DFT results

When brittle cleavage along a (0001) sheet of Ta solutes occupying Ru lattice sites in Ru [No. 194] (7.9 Ta per nm² or 1 per 2 primitive cells of the plane, neutral cell, cut between atomic planes 2.13 Å apart) is calculated with RPBE on rescaled r2SCAN geometries (remark: the same calculation in r2SCAN missed its lab check), the change in relaxed work of separation per Ta atom (bulk-to-surface segregation energy, negative if embrittling) is -0.05 eV and the change in relaxed work of separation ΔW_sep/W_sep,0 relative to the pure crystal is -1.4 %.